Computed values

compound & theory & remark & longitudinal optical phonon frequency at the Γ point [cm^-1] \\
\hline
M-type hexaferrite BaFe$_{12}$O$_{19}$ & r²SCAN+D4 & the highest of several in any direction; with PBEsol+U's ε∞ & 673 \\